At the DFT (r2SCAN) level, the Ti-Ta-W-Re compound TiTaWRe (space group F-43m, no. 216) shows a heat of formation of -0.24 eV/atom.

At the DFT (r2SCAN) level, TiTa2O6 (space group P42/mnm) shows a volumetric mass density of 8.06 g/cc, an E_coh of 7.23 eV/atom and a Fermi-level density of states of 0.069 per eV per atom.